Calculated properties

gaseous BCl(AsH3), name: (arsine)chloroboron | ωB97M-V//ωB97X-D3(BJ) | B 2p share of the extra electron's orbital in the rearranged anion 62 % | Cl 3p share of the extra electron's orbital in the rearranged anion 9 % | As 4p share of the extra electron's orbital in the rearranged anion 8 % | B 2s share of the extra electron's orbital in the rearranged anion 7 % | share of the extra electron's orbital in the rearranged anion that lies outside the free atoms' occupied shells 11 % | root-mean-square radius of the extra electron's orbital in the rearranged anion 2.0 Å